Calculated properties

Formula  Theory  Remark  Calculated Tauc gap [eV]  Refractive index at a wavelength of 633 nm
amorphous 73.4TiO₂·22.8Nb₂O₅·3.8Y₂O₃  r²SCAN with HSE06's shift  a learned potential made the glass  4.00  2.362